First-principles data

According to harmonic transition-state theory on RPBE//rev-vdW-DF2, the decomposition of surface-bound Al(CH3)2Cl to surface-bound Al(CH3)2 and chlorine adatom on Mo(111) has a log10 of the forward rate constant in s⁻¹ at 200 °C of 8.6, a log10 of the forward rate constant in s⁻¹ at 300 °C of 9.2, a log10 of the forward rate constant in s⁻¹ at 400 °C of 9.7, a log10(k_rev/s⁻¹) at 300 °C, per site at unit coverages of 8.3 and a log10 γ at 300 °C, γ = reaction probability per gas-surface collision of 0.0.
At the harmonic transition-state theory on rev-vdW-DF2 level, the reaction CHCHCHCHCHCH* + O* → CHCHCHCHCHC* + OH* on Rh(111) (remark: this method missed its lab check on barriers) shows a 200 °C forward rate constant per site at unit coverages, log10(k/s⁻¹) of 0.1, a 300 °C forward rate constant per site at unit coverages, log10(k/s⁻¹) of 2.4, a 400 °C forward rate constant per site at unit coverages, log10(k/s⁻¹) of 4.1 and a log10(k_rev/s⁻¹) at 300 °C, per site at unit coverages of 2.5.
At the harmonic transition-state theory on RPBE//rev-vdW-DF2 level, the reaction Ru(Me-amd)2(CO)2* + H* → Ru(Me-amd)(CO)2* + HMe-amd* on Ru(10-11) (HMe-amd: N,N'-dimethylacetamidine, Me-amd: N,N'-dimethylacetamidinate) (remark: the saddle is only one stage's, and another may be higher; DFT didn't follow the whole path) shows a 200 °C forward rate constant per site at unit coverages, log10(k/s⁻¹) of -1.6, a 300 °C forward rate constant per site at unit coverages, log10(k/s⁻¹) of 1.1, a 400 °C forward rate constant per site at unit coverages, log10(k/s⁻¹) of 3.0 and a log10(k_rev/s⁻¹) at 300 °C, per site at unit coverages of -7.4.